Calculated properties

At the transition-state theory on optB88-vdW//r2SCAN+rVV10 level, the reaction [C2H2N3]* + Mo(CO)6 → [C2H2N3]Mo(CO)5* + CO at a full inhibitor layer of 1,2,4-triazole (bound by triazole + OH* → C2H2N3* + H2O; 3.4 per nm²), less one molecule per cell, on amorphous SiO2 with 4.1 OH per nm² (1.45 nm² cell, gas at 10 Pa) (remark: not checked against measurements; from a constrained structure, not a true saddle; one patch of a glass that a learned potential made; the slab has a lower form; with estimated vibrations) shows a Arrhenius activation energy of the reaction from the adsorbed state (250 °C) of 1.40 eV, a log10 of the rate constant of the reaction from the adsorbed state in s⁻¹ (250 °C) of -1.3, a log10 of the reverse rate constant in s⁻¹ (250 °C) of 3.5 and a log10 of the reaction probability per collision (250 °C) of -10.6.
At the transition-state theory on optB88-vdW//r2SCAN+rVV10 level, the reaction N-H* + Hf(MeCp)2Me2 → N-Hf(MeCp)2Me* + CH4 (Hf(MeCp)2Me2 = dimethylbis(methylcyclopentadienyl)hafnium) at a full inhibitor layer of acetylacetone (enol) (bound by Hacac + NH2* → C5H7O2* + NH3; 3.4 per nm²), less one molecule per cell, on amorphous Si3N4 with surface densities of 4.3 NH2 and 4.3 NH per nm² (cell footprint 1.16 nm², gas pressure set to 10 Pa) (remark: not checked against measurements; its edge-sharing tetrahedra may be unusually reactive; one patch of a glass that a learned potential made; the slab has a lower form; with estimated vibrations) shows a Arrhenius activation energy of the reaction from the adsorbed state (250 °C) of 2.41 eV, a log10 of the rate constant of the reaction from the adsorbed state in s⁻¹ (250 °C) of -12.0 and a log10 of the reaction probability per collision (250 °C) of -20.2.